As2 Co1 La1 (100) surface (P4/nmm), 11.7 Å film by PBEsol → mean nearest-neighbour distance 2.519 Å, slab thickness d between the centres of the outermost atoms 9.990 Å, minimum atomic pair distance r_min 2.220 Å
As1 Mn1 Se1 (P21/c) by PBEsol → softest optical mode frequency at q = 0 (negative if unstable) 85.99 cm^-1
As2 Ge2 Sr1 (R-3m), ultrathin sheet, 3 layers by HSE06 → CBM depth below vacuum 3.7 eV
Ga4 Pd1 Sc5 (101) surface (P4/mmm), 13.0 Å film by SG4 → DOS within ~0.2 eV of E_F 0.670 states/eV per atom
S4 Se2 Sn3, ultrathin sheet by r2SCAN → lattice parameter a 3.729 Å, cell parameter along the b axis 19.34 Å, distance between the outermost atomic planes 3.207 Å
K2NiF4-type Ca2SiO4 (100) surface, 5.3 Å film by HSEsol → CBM depth below vacuum 1.5 eV
Co2 Fe1 Ni2 Pt5 (P4/mmm), Cu-for-Co substitution, 25% Cu by r2SCAN (remark: doubtful: the run may have ended in a false, metastable or unconverged electronic or spin state) → lattice parameter a 2.712 Å, lattice constant c 18.24 Å, mean dopant-site bond length (CN = 12) 2.679 Å, relative variation of the volume per atom 0.385 %
Pb2HgO2Cl2 (C2/m), (010) surface, 9.7 Å film by sX-LDA → calculated energy gap 3.4 eV